DD-r²SCAN + one-dimensional multiphonon theory with HSE06 coupling gives vanadium (V, which isn't a vacancy) on Si's site next to interstitial H in 4H-SiC in P63mc (on the quasi-cubic site of Si, net spin 1 μB at charge +1 and 2 μB at charge 0) (remark: from an extrapolated curve; such values missed their lab check badly, and real capture can be far faster) a direct multiphonon capture cross-section at 300 K (hole capture at charge 0) of 1.4e-20 cm².

HSE06 + one-dimensional multiphonon theory gives Mg on Zr's site in monoclinic ZrO2 in P21/c (net spin 1 μB at charge -1 and 0 μB at charge -2) (remark: one charge is never the lowest (negative U); the host also self-traps holes; from an extrapolated curve; near or past the s-wave limit, so it only shows fast capture; such values missed their lab check badly, and real capture can be far faster) a direct multiphonon capture cross-section at 300 K (hole capture at charge -2) of 2.7e-12 cm², a direct multiphonon capture cross-section at 150 K (hole capture at charge -2) of 6.1e-12 cm², a direct multiphonon capture cross-section at 450 K (hole capture at charge -2) of 1.6e-12 cm², a direct multiphonon capture coefficient at 300 K (hole capture at charge -2) of 1.7e-05 cm³/s and an activation energy of the capture cross-section near 300 K (hole capture at charge -2) of -0.03 eV.

HISS + one-dimensional multiphonon theory with HSE06 coupling gives interstitial N in zinc-blende GaAs (total magnetization (μB): 0 for q = +1, 1 for q = 0, metastable minimum for q = +1) (remark: such values missed their lab check badly, and real capture can be far faster) a direct multiphonon capture cross-section at 300 K (hole capture at charge 0) of 3e-15 cm².

HSE06 + one-dimensional multiphonon theory predicts that Al-site Ag in corundum (Al2O3) (N↑ − N↓ equivalent to 1 μB at q = +1 and 2 μB at q = 0) (remark: from an extrapolated curve; other routes probably dominate; depends on where the coupling is taken; such values missed their lab check badly, and real capture can be far faster) has a direct multiphonon capture cross-section at 300 K (hole capture at charge 0) of 8.9e-21 cm², a direct multiphonon capture cross-section at 150 K (hole capture at charge 0) of 1.2e-20 cm², a direct multiphonon capture cross-section at 450 K (hole capture at charge 0) of 8e-21 cm², a direct multiphonon capture coefficient at 300 K (hole capture at charge 0) of 7.1e-14 cm³/s and an activation energy of the capture cross-section near 300 K (hole capture at charge 0) of -0.01 eV.

DD-r²SCAN + one-dimensional multiphonon theory with HSE06 coupling predicts that a Ge–Hf defect pair (Ge_{Si}–Hf_{Si}) in β-Si3N4 (total magnetization (μB): 1 for q = -1, 0 for q = -2, metastable minimum for q = -2) (remark: one charge is never the lowest (negative U); such values missed their lab check badly, and real capture can be far faster) has a direct multiphonon capture cross-section at 300 K (electron capture at charge -1) of 8e-17 cm².

DD-r²SCAN + one-dimensional multiphonon theory with HSE06 coupling gives a Mn–S defect pair (Mn_{Ga}–S_{N}) in hexagonal GaN (total magnetization (μB): 4 for q = +1, 5 for q = 0, metastable minimum for q = +1) (remark: the carrier changes its orbital on the way; from an extrapolated curve; such values missed their lab check badly, and real capture can be far faster) a direct multiphonon capture cross-section at 300 K (hole capture at charge 0) of 7.4e-16 cm².

r²SCAN + one-dimensional multiphonon theory with HSE06 coupling predicts that a S–vacancy defect pair (S_{N}–V_{Al}) in wurtzite AlN (N↑ − N↓ equivalent to 3 μB at q = +1 and 2 μB at q = 0) (remark: the spin is unsure; from an extrapolated curve; such values missed their lab check badly, and real capture can be far faster) has a direct multiphonon capture cross-section at 300 K (hole capture at charge 0) of 8.4e-16 cm².

DD-r²SCAN + one-dimensional multiphonon theory with HSE06 coupling gives a Bi–S defect pair (Bi_{Si}–S_{Si}) in diamond cubic Si (N↑ − N↓ equivalent to 0 μB at q = +1 and 1 μB at q = 0) (remark: it has rearranged away from the named sites; from an extrapolated curve; other routes probably dominate; such values missed their lab check badly, and real capture can be far faster) a direct multiphonon capture cross-section at 300 K (electron capture at charge +1) of 7.2e-15 cm².